DFT results

Compound, Symmetry, Method, Result
Ga3Rh2Sc2Ge, Cm, DFT (r2SCAN), interband ε2 at 3 eV 12; interband ε2 at 5 eV 9.4
TmDy3Li4Te8, R-3m, r2SCAN+rVV10, m*_DOS (electrons) 0.91 m_e; effective density of states in the conduction band at room temperature 2.2e+19 cm^-3; CB1–CB2 separation 0.01 eV; hole effective mass mh* 0.57 m_e; mdh* 1.8 m_e; hole effective density of states (Nv) at room temperature 6.1e+19 cm^-3
IrRhTi4, C2/m, DFT (r2SCAN), volume per atom 15.2 Å^3/atom
Hf3NbSe8, R-3m, r2SCAN+rVV10, average Bader volume of Hf 13.0 Å^3; average Bader volume of Nb 13.7 Å^3; average Bader volume of Se 31.0 Å^3